[r2SCAN+D3(BJ)] TaPt2S2Se4 (P3m1), neutral point defect Ta_Pt (next to 3 S and 3 Se), 36-site supercell: mean radial shift ⟨Δr⟩ of the defect's first neighbours (negative if inward) = 0.072 Å, greatest distance moved by any host atom = 0.102 Å
[DFT (r2SCAN)] HgZn5Te6 (mercury zinc telluride) (R3), neutral point defect Zn_Te (site 2 of 4), 24-site supercell: mean radial shift ⟨Δr⟩ of the defect's first neighbours (negative if inward) = -0.073 Å, greatest distance moved by any host atom = 0.094 Å
[DFT (r2SCAN)] Zr2Rh2In intermetallic (P4/mbm), neutral point defect In_Rh, 30-site supercell: mean radial shift ⟨Δr⟩ of the defect's first neighbours (negative if inward) = 0.072 Å, greatest distance moved by any host atom = 0.177 Å
[DFT (r2SCAN)] ZrTaV4 intermetallic (F-43m), neutral point defect v_V, 24-site supercell: mean radial shift ⟨Δr⟩ of the defect's first neighbours (negative if inward) = -0.150 Å, greatest distance moved by any host atom = 0.183 Å
[DFT (r2SCAN)] La3Cu4P4 (lanthanum copper phosphide) (Immm), neutral point defect V_Cu (4-fold site), 33-site supercell: mean radial shift ⟨Δr⟩ of the defect's first neighbours (negative if inward) = 0.044 Å, greatest distance moved by any host atom = 0.133 Å
[DFT (r2SCAN)] Nb3Mo5CN7 (Pm), neutral point defect Nb_Mo (site 2 of 5), 32-site supercell: mean radial shift ⟨Δr⟩ of the defect's first neighbours (negative if inward) = 0.020 Å, greatest distance moved by any host atom = 0.027 Å
[DFT (PBEsol)] Pb5Sn2Se6Te (P1), neutral point defect V_Se (site 6 of 6), 28-site supercell: mean radial shift ⟨Δr⟩ of the defect's first neighbours (negative if inward) = -0.093 Å, greatest distance moved by any host atom = 0.205 Å
[DFT (PBEsol)] Mg2InVO6 (magnesium indium vanadium oxide) (R3), neutral vanadium on the In site, 40-site supercell: mean radial shift ⟨Δr⟩ of the defect's first neighbours (negative if inward) = -0.345 Å, greatest distance moved by any host atom = 0.352 Å